Computed values

With PBEsol on r2SCAN geometries, we obtain for an osmium substitutional on tantalum (OsTa) in tantalum disilicide [#180] (Δμ_i ≤ 0 and vacancy E_f ≥ 0 as the only bounds on the rich limits, no limits from other compounds) (remark: not checked against measurements) a defect formation energy of dissolved Os, Ta-rich chemical potentials, bulk Os reference of 1.25 eV and a defect formation energy of dissolved Os, Si-rich chemical potentials, bulk Os reference of -0.50 eV.
Calculations on a beryllium substitutional on tungsten (BeW) in tungsten mononitride [#221] with PBEsol on r2SCAN geometries (remark: not checked against measurements) yield a dissolution energy of Be with elemental bulk Be and W as reference states of 2.11 eV.